DFT results

a free-standing (100) film of 6 cation layers cut from polar orthorhombic (Pca21) Hf0.5Zr0.5O2, polar axis c, Hf and Zr in alternate planes, 1×2 cell, bare, doped with 1 Ca for Hf and 1 O vacancy per 51 Å² cell, dopants in the second cation layer at the face with the lower vacuum level before doping; PBEsol on r2SCAN+rVV10 geometries (remark: not checked against measurements; includes a move of the O vacancy to the surface); ΔE_sol per Ca, B1 CaO → m-HfO2 0.398 eV per Ca; vacuum-level shift on doping at the face where the level was initially higher minus that at the face where it was initially lower 0.13 eV
slab model of the monoclinic ZrO2 (001) surface (P21/c, free-standing, 6 cation layers), 2×1 supercell, non-passivated, 1 Ca_Zr and 1 V_O in each 54 Å² cell, dopants placed in the interior (middle) layers; LDA on r2SCAN+rVV10 geometries (remark: not checked against measurements; the doped film is only metastable); ΔE_sol per Ca, B1 CaO → m-ZrO2 0.951 eV per Ca; absolute change in vacuum-level offset upon doping 0.41 eV